SiH4 on the Si-terminated RhSi(011) surface (MnP type, axes b < a < c) with a precoverage of 15.2 Si per nm² (1.58 nm² cell) was studied in RPBE//rev-vdW-DF2 (remark: the same calculation in rev-vdW-DF2 missed its lab check on clean surfaces; it binds differently on the clean surface), where its change in adsorption energy relative to the clean surface (positive = weaker binding) equals 0.01 eV.
Within rev-vdW-DF2, adsorbed NH2 on Me-amd-precovered (2.4 nm⁻²) Ru(10-15) (1.69 nm² cell, Me-amd: N,N'-dimethylacetamidinate) (remark: this method missed its lab check on clean surfaces; the clean surface's cell may differ in width) is found to have a change in adsorption energy relative to the clean surface (positive = weaker binding) of 0.49 eV.
Co(acac)2 adsorbed on Si-terminated CoSi2(111) precovered with 2.7 acac per nm² (1.49 nm² cell, acac: acetylacetonate) was studied in rev-vdW-DF2 (remark: this method missed its lab check on clean surfaces; an adsorbed state may be short-lived; the search may have missed a lower arrangement of the layer; it binds differently on the clean surface), where its change in adsorption energy relative to the clean surface (positive = weaker binding) equals 1.06 eV.
adsorbed OH on Mo(321) (cyclopentadienyl precoverage 2.4 nm⁻²) (1.67 nm² cell) was studied in r²SCAN+rVV10//rev-vdW-DF2 (remark: the same calculation in rev-vdW-DF2 missed its lab check on clean surfaces; the layer rearranges into a lower form than its reference; the clean surface's cell may differ in width), where its change in adsorption energy relative to the clean surface (positive = weaker binding) equals 0.20 eV.
Within rev-vdW-DF2, Rh(C2H4)2(acac) on Rh(111) with 10.2 O atoms nm⁻² preadsorbed (1.57 nm² cell, acac: acetylacetonate) (remark: this method missed its lab check on clean surfaces; includes a transfer of charge that depends on the cell, and is probably overstated; it may split as it lands; it binds differently on the clean surface) is found to have a change in adsorption energy relative to the clean surface (positive = weaker binding) of 0.98 eV.
H2O adsorbed on Ir(211) precovered with 1.6 hfac per nm² (1.82 nm² cell, hfac: hexafluoroacetylacetonate) was studied in rev-vdW-DF2 (remark: this method missed its lab check on clean surfaces; the clean surface's cell may differ in width), where its change in adsorption energy relative to the clean surface (positive = weaker binding) equals -0.42 eV.
Within optB88-vdW//rev-vdW-DF2, atomic H adsorbed on Si-terminated C54-TiSi2(111) precovered with 1.7 C6H6 per nm² (1.82 nm² cell) (remark: the same calculation in rev-vdW-DF2 missed its lab check on clean surfaces; the clean surface's cell may differ in width) is found to have a change in adsorption energy relative to the clean surface (positive = weaker binding) of 0.00 eV.
Within RPBE//rev-vdW-DF2, SiH3SiH2SiH2 on Si-terminated Mo3Si(110) with 8.9 preadsorbed Si atoms per nm² (1.35 nm² cell) (remark: the same calculation in rev-vdW-DF2 missed its lab check on clean surfaces; an adsorbate has partly split) is found to have a change in adsorption energy relative to the clean surface (positive = weaker binding) of 1.09 eV.
Within rev-vdW-DF2, AlH3(N(CH3)3) adsorbed on Al/Ni-terminated NiAl(110) precovered with 0.6 iPr-amd per nm² (1.64 nm² cell, iPr-amd: N,N'-diisopropylacetamidinate) (remark: this method missed its lab check on clean surfaces; the clean surface's cell may differ in width) is found to have a change in adsorption energy relative to the clean surface (positive = weaker binding) of 0.04 eV.
SiH2I2 adsorbed on Co/Si-terminated CoSi(100) precovered with 1.3 iPr-amd per nm² (1.56 nm² cell, iPr-amd: N,N'-diisopropylacetamidinate) was studied in RPBE//rev-vdW-DF2 (remark: the same calculation in rev-vdW-DF2 missed its lab check on clean surfaces; an adsorbate has partly split; an adsorbed state may be short-lived; it may split as it lands; the clean surface's cell may differ in width), where its change in adsorption energy relative to the clean surface (positive = weaker binding) equals 1.02 eV.
Within rev-vdW-DF2, SiH3CH3 adsorbed on Ni-terminated δ-Ni2Si(100) (axes b < a < c) precovered with 7.6 CH3 per nm² (1.05 nm² cell) (remark: this method missed its lab check on clean surfaces; it may split as it lands; it binds differently on the clean surface) is found to have a change in adsorption energy relative to the clean surface (positive = weaker binding) of 1.56 eV.
atomic Cl adsorbed on Ni/Si-terminated NiSi(111) precovered with 1.9 (EtCp) per nm² (1.54 nm² cell) was studied in optB88-vdW//rev-vdW-DF2 (remark: the same calculation in rev-vdW-DF2 missed its lab check on clean surfaces; the clean surface's cell may differ in width), where its change in adsorption energy relative to the clean surface (positive = weaker binding) equals -0.12 eV.